First-principles data

bimolecular surface reaction of RuCl₂(CO)₃ and SiH₃ adsorbates to RuCl(CO)₃ and SiH₃Cl adsorbates on the (0001) face of ruthenium by RPBE//rev-vdW-DF2 (remark: only an estimate, as no saddle converged; a reactant or product has no intact minimum) => E_a relative to separately adsorbed reactants 1.00 eV